intermetallic Co2AgAu (space group P-6m2, #187), +1.5% uniaxial strain along [1-100] by DFT (PBEsol) → density of states within about 0.2 eV of the Fermi energy 1.224 states/eV per atom, spin polarization near E_F -74.86 %, largest local magnetic moment (spin contribution) 1.862 Bohr magnetons, strain-induced change in total energy 1.450 meV atom⁻¹, stress along the uniaxial loading direction (positive for tension) 2.232 GPa
Pt2Pd2GeSi3 (space group Pm, #6) by rSCAN → density of states within about 0.2 eV of the Fermi energy 0.253 states/eV per atom